DFT results

CH<sub>2</sub>CHC(O)CHCCHC on Rh(111)
functional: optB88-vdW//rev-vdW-DF2
remark: the same calculation in rev-vdW-DF2 missed its lab check
energy of formation from CH<sub>4</sub>(g), H<sub>2</sub>O(g) and H<sub>2</sub>(g): 6.98 eV

interstitial H atom in the vicinity of the a-Al<sub>2</sub>O<sub>3</sub>/a-In<sub>3</sub>GaZn<sub>2</sub>O<sub>8</sub> interface, z = 0.2 Å into a-Al<sub>2</sub>O<sub>3</sub> (z = 0 at interface 2), nearest bonded atoms 1 O at q = +1 and 1 Ga at q = -1, ε<sub>F</sub> = ε<sub>VBM</sub> of a-In<sub>3</sub>GaZn<sub>2</sub>O<sub>8</sub>, μ set by molecular H<sub>2</sub>
functional: HSE06
remark: one site in one model; the H stays a proton, with its electrons on the stack's own atoms; not checked against measurements
formation energy (q = 0): 1.51 eV

fluorine interstitial in melt-quenched amorphous InGaZnO<sub>4</sub> (3 K/ps), fluoride site in the -1 state, F bound to 2 Zn (1.97, 2.06 Å), E<sub>F</sub> at the CB edge, ref. ½F<sub>2</sub>
functional: r2SCAN
remark: a learned potential made the glass; not checked against measurements; one site in one model
defect formation energy, q = -1: -3.20 eV

CH<sub>2</sub>C(CH<sub>2</sub>)N* on Si-terminated NiSi<sub>2</sub>(111)
functional: rev-vdW-DF2
remark: this method missed its lab check
energy of formation from CH<sub>4</sub>(g), NH<sub>3</sub>(g) and H<sub>2</sub>(g): 2.84 eV

Mo(CH3NCH2)(N(CH3)2) adsorbed on Si-terminated hexagonal MoSi2(10-11)
functional: optB88-vdW//rev-vdW-DF2
remark: the same calculation in rev-vdW-DF2 missed its lab check
formation energy ΔE<sub>f</sub> with respect to solid molybdenum and gaseous CH<sub>4</sub>, NH<sub>3</sub> and H<sub>2</sub>: 2.77 eV

oxygen vacancy near the a-HfO<sub>2</sub>/a-InGa<sub>3</sub>Zn<sub>2</sub>O<sub>8</sub> interface, distance to interface 2 = 0.9 Å, in a-HfO<sub>2</sub>, neighbors 2 × Hf, 1 × Zn, E<sub>F</sub> − E<sub>VBM</sub>(a-InGa<sub>3</sub>Zn<sub>2</sub>O<sub>8</sub>) = 0, μ from the O<sub>2</sub> molecule
functional: HISS
remark: one site in one model; not checked against measurements
formation energy (q = +1): 1.50 eV

CHCHCC on Cu(111)
functional: r2SCAN+rVV10//rev-vdW-DF2
remark: the same calculation in rev-vdW-DF2 missed its lab check
formation energy relative to CH<sub>4</sub>(g) and H<sub>2</sub>(g): 7.05 eV

interstitial O in a non-crystalline In-Ga-Zn mixed oxide (In:Ga:Zn = 5:1:6 by moles of metal), at a site where it rests at charge 0 as a peroxide ion, with O bonded to In at 2.20 Å, In at 2.28 Å, In at 2.55 Å, and O bonded to In at 2.23 Å, In at 2.28 Å, Zn at 2.40 Å, Fermi level at the conduction band minimum, against ½O2
functional: r2SCAN
remark: a learned potential made the glass; not checked against measurements, and a related check on crystals missed; a single hole may be bound too weakly; one site in one model
defect formation energy, q = -1: 0.55 eV

an O vacancy holding one H in amorphous In-Ga-Zn oxide (In:Ga:Zn = 1:3:2), mean over sites, Fermi level at the conduction band minimum, against ½O2 and ½H2
functional: r2SCAN
remark: a learned potential made the glass; not checked against measurements
defect formation energy, q = +1: 3.67 eV

Ti(cyclo[CCHCHCHCHCH]) adsorbed on Si/Ti-terminated Ti5Si3(0001)
functional: RPBE//rev-vdW-DF2
remark: the same calculation in rev-vdW-DF2 missed its lab check; its magnetic state may differ from rev-vdW-DF2's; the program warned about an electronic state
formation energy relative to Ti(s), CH<sub>4</sub>(g) and H<sub>2</sub>(g): 6.92 eV

H interstitial near Si<sub>3</sub>N<sub>4</sub> on both polar faces of GaN, 0.0 Å into the amorphous Si3N4 from interface 2, the N face, (000-1), of GaN against Si3N4, bonded to 1 N at charge +1, bonded to 1 N at charge -1, Fermi level at the VBM of GaN, against H2 molecules
functional: HSE06
remark: one site in one model; the H stays a proton, with its electrons on the stack's own atoms; not checked against measurements
formation energy (q = 0): 0.71 eV
formation energy (q = -1): 1.45 eV

vacant O site near the boundary between non-crystalline SiO<sub>2</sub> and non-crystalline InGaZnO<sub>4</sub> (model 2), at a depth of 0.5 Å in amorphous InGaZnO<sub>4</sub> from interface 1, with 1 In, 1 Si and 1 Zn nearest neighbors, E<sub>F</sub> = E<sub>VBM</sub> of a-InGaZnO<sub>4</sub>, relative to molecular O<sub>2</sub>
functional: HISS
remark: one site in one model; includes a wider rearrangement of the stack; not converged with the cell's size; a lower structure may be missing; not checked against measurements
formation energy (q = +2): -1.78 eV

Al(C2H5)3I adsorbed on Al-terminated γ-TiAl(110)
functional: optB88-vdW//rev-vdW-DF2
remark: the same calculation in rev-vdW-DF2 missed its lab check
formation energy ΔE<sub>f</sub> with respect to solid aluminum and gaseous CH<sub>4</sub>, HI and H<sub>2</sub>: 1.60 eV

an O vacancy in amorphous In-Ga-Zn oxide (In:Ga:Zn = 2:1:3), mean over 5 sites with 2 In + 1 Zn around the O site, Fermi level at the conduction band minimum, against ½O2
functional: HSE06
remark: a learned potential made the glass; not checked against measurements
defect formation energy, q = +2: 3.11 eV

COOH on W(110)
functional: r2SCAN+rVV10//rev-vdW-DF2
remark: the same calculation in rev-vdW-DF2 missed its lab check
energy of formation from H<sub>2</sub>O(g), CH<sub>4</sub>(g) and H<sub>2</sub>(g): 0.49 eV

atomic H adsorbed on Mo(110) precovered with 7.1 NH per nm², 1.12 nm² cell
functional: optB88-vdW//rev-vdW-DF2
remark: the same calculation in rev-vdW-DF2 missed its lab check on clean surfaces; the layer has a lower arrangement that the search missed; the search may have missed a lower arrangement of the layer
E<sub>form</sub> (ref. H<sub>2</sub>(g)): -0.50 eV
adsorption energy penalty vs. the clean surface (positive = weaker binding): 0.17 eV

atomic P adsorbed on Ru/Si-terminated CsCl-type RuSi(110)
functional: RPBE//rev-vdW-DF2
remark: the same calculation in rev-vdW-DF2 missed its lab check
formation energy relative to PH<sub>3</sub>(g) and H<sub>2</sub>(g): -0.37 eV

amorphous gallium zinc oxide (Ga:Zn = 2:1 in atomic ratio) with interstitial oxygen, site giving a peroxo group in the 0 state, bound through one O to two Ga at 1.85 and 1.97 Å and through the other to Zn at 2.03 Å and Ga at 2.13 Å, E<sub>F</sub> at the CB edge, μ_O taken from ½O<sub>2</sub>
functional: HSE06
remark: a learned potential made the glass; not checked against measurements, and a related check on crystals missed; a single hole may be bound too weakly; one site in one model
defect formation energy, q = -1: 0.51 eV

amorphous Ga<sub>2</sub>O<sub>3</sub> containing an O_i defect, Fermi level at the CBM, chemical potential set by ½O<sub>2</sub>, site forming a peroxide-type O–O dimer in the 0 charge state, with Ga neighbors at 2.07 and 2.08 Å from one atom and 1.92 and 1.96 Å from the other
functional: DD-PBE0
remark: a learned potential made the glass; not checked against measurements, and a related check on crystals missed; a single hole may be bound too weakly; one site in one model
defect formation energy, q = -1: -0.97 eV

CH<sub>3</sub>N on Ru(0001)
functional: optB88-vdW//rev-vdW-DF2
remark: the same calculation in rev-vdW-DF2 missed its lab check
energy of formation from CH<sub>4</sub>(g), NH<sub>3</sub>(g) and H<sub>2</sub>(g): -0.17 eV

ZrN (Fm-3m), neutral Zr vacancy, rich limits set by the pure elements or spontaneous vacancies, ignoring other compounds
functional: r2SCAN
remark: not checked against measurements
formation energy in the Zr-rich limit: 2.22 eV
formation energy in the N-rich limit: 0.00 eV

a Si vacancy near the interface of SiO2 on the polar faces of 4H-SiC, 0.7 Å into the 4H-SiC from interface 1, the Si face, (0001), of 4H-SiC against SiO2, at a site bonded to 3 C + 1 O, Fermi level at the VBM of 4H-SiC, against Si
functional: HISS
remark: one site in one model; not converged with the cell's size; not checked against measurements
formation energy (q = -2): 12.76 eV
formation energy (q = -3): 16.00 eV
formation energy (q = -4): 19.98 eV

N on O's site in amorphous In-Zn oxide (In:Zn = 1:1), at an O site originally bonded to In at 2.08 Å, In at 2.09 Å, In at 2.26 Å, In at 2.33 Å, Fermi level at the conduction band minimum, against ½N2 and ½O2
functional: HSE06 (relaxed in HSE06)
remark: a learned potential made the glass; not checked against measurements, and a related check on crystals missed; one site in one model
defect formation energy, q = 0: 5.17 eV

an O vacancy near the interface of amorphous ZrO2 on amorphous Al2O3, 4.2 Å into the amorphous Al2O3 from interface 2, at a site bonded to 3 Al, Fermi level at the VBM of amorphous ZrO2, against O2 molecules
functional: r2SCAN
remark: one site in one model; not checked against measurements
formation energy (q = +1): 3.82 eV
formation energy (q = 0): 6.53 eV